Q: What does MACE-MPA-0 (machine-learned potential) give for tetragonal intermetallic MnPtSn (space group No. 131)?
A: The energy of formation is -0.3 eV/atom.

Q: What does PBE give for Sn7ZnO8 (space group Cm) (remark: doubtful: it includes the strain energy of another functional's geometry)?
A: The energy of formation is -1.1 eV/atom.

Task: estimate the PBE result for Mn8Hg4B (space group Fd-3m).
Answer: largest spin moment on one atom 3.890 μB

Task: estimate the LDA result for orthorhombic TiNiSi (ε_biax = +2% in the (001) plane, all other strains zero).
Answer: density of states within about 0.4 eV of the Fermi level 0.547 states/eV per atom, energy relative to the unstrained cell 13.63 meV/atom and mean in-plane stress, positive in tension 8.261 GPa